First-principles data

LDA run on ZrSSe [P3m1], two-dimensional crystal, 1-layer (remark: doubtful) finished: valence band maximum below the vacuum level = 6.01 eV
PW91 run on PbSe [Cmcm], sheet, 3 layers finished: valence band maximum below the vacuum level = 4.47 eV
r2SCAN+rVV10 run on gallium aluminum nitride GaAl2N3 [P-3m1], (11-20) slab, film 8.7 angstroms in thickness finished: valence band maximum below the vacuum level = 4.88 eV
PBE+D3(BJ) run on Sb3GaSe4Te2, two-dimensional crystal (remark: doubtful) finished: valence band maximum below the vacuum level = 5.08 eV
vdW-DF-cx run on HfSSe [P3m1], two-dimensional crystal, 1-layer (remark: doubtful) finished: valence band maximum below the vacuum level = 5.67 eV
PBE0 run on Zn2SiO4 (zinc orthosilicate) [Pbam], (010) slab, film 4.7 angstroms in thickness finished: valence band maximum below the vacuum level = 6.39 eV
PBE run on indium gallium aluminum telluride InGa2Al3Te6, point defect V_Te^0 (next to 3 Al) in a sheet, calculated in a cell of 36 atoms (remark: doubtful) finished: valence band maximum below the vacuum level = 5.00 eV
r2SCAN run on argutite (germanium(IV) oxide), (110) slab, film 6.3 angstroms in thickness finished: valence band maximum below the vacuum level = 8.48 eV